- a-InGaZnO$_4$ (cooling rate 270 K/ps), In atom (bonded to 5 O; 3.19 Å from the defect) at interstitial H (charge -1; as H on metal; nearest metals Zn at 1.6 Å, In at 1.8 Å, Ga at 2.5 Å, Zn at 3.0 Å and In at 3.2 Å): HSE06 on r2SCAN geometries (remark: such values missed their lab check, which had only other elements; a learned potential made the glass; usually not the lowest form at this charge) C_Q (e²qQ/h) of ¹¹⁵In 284 MHz